O-doped wurtzite AlN with O on 6.25% of anion sites and charge-compensating vacancies on 2.08% of cation sites ((0001) film at +3% biaxial strain, Al47N45O3 cell, uniform polarization reversal through the layered hexagonal structure) was studied in GGA-PBEsol, where its half of the polarisation reversal 2P_s along the c-axis equals 114.5 μC cm⁻².
Sn on Ga's site next to Zn on Ga's site in beta-Ga2O3 (space group C2/m) (in its lowest form at each charge) was studied in HSE (remark: its two charges lie on unlike sites or axes; not checked against measurements), where its transition level ε(+/0) measured from the VBM equals 0.56 eV, its pressure derivative of the (+1/0) level position above the valence-band maximum equals 0 meV/GPa and its pressure coefficient of the depth of the (+1/0) charge transition level below the conduction band edge equals 46 meV/GPa.
A Nb_Co center in cobalt disilicide (space group Fm-3m) was studied in PBEsol on r2SCAN geometries (remark: not checked against measurements), where its dissolution energy of Nb with elemental bulk Nb and Co as reference states equals 2.90 eV.
A Si atom (bonded to 2 H and 2 N, and to Si of the surface) of intact adsorbed SiH2(NEt2)2 on bare Si(100), with buckled dimers (p(2×2)) (coverage 0.42 per nm²) was studied in HSE06 ΔSCF on r2SCAN+rVV10 geometries (remark: its lab check passed, but had no case like this; partly dissociated, with a bond stretched by over 18%; at best metastable, as a reacted form is lower), where its Si 2p3/2 core-level binding energy (CLBE, from the surface's pre-adsorption vacuum level, aligned to one measured peak) equals 105.49 eV and its XPS chemical shift of Si 2p3/2 from the substrate component equals 1.19 eV.